bare monoclinic HfO2(-111), surface Hf atom (bonded to 6 O, and to Cl of the adsorbate; 1.3 Å below the adsorbate-free surface's top heavy atom; one of 4 alike) beside reacted GeCl4 (split into Cl3Ge (on Hf and O) and Cl (on Hf)), coverage 0.76 per nm² / PBEsol ΔSCF on r2SCAN+rVV10 geometries (remark: its lab check passed, but had no case like this; other products may be lower; less sure for a transition metal in a compound) / Hf 4f7/2 BE shift from the substrate signal 0.10 eV